According to r2SCAN on PBEsol geometries, randomly distributed Ta_Ti substitutional defects in titanium(III) nitride in Fm-3m (2.9 defects per 100 lattice sites, i.e. 6% of the Ti sublattice) has a rough share of the projected density of states at the Fermi level (on Ti) of 84 %, a rough share of the projected density of states at the Fermi level (on N) of 12 % and a rough share of the projected density of states at the Fermi level (on Ta) of 4 %.